Formula, Space group, Theory, Result
WNbSiGe, Pmm2, MS2, N(E) within ~0.2 eV of EF 0.517 states/eV per atom
FeCo₃Ni₃Ge, P4mm, PET-OMat-S (machine-learned potential), lowest ω_opt(Γ) (< 0 if imaginary) 140.2 1/cm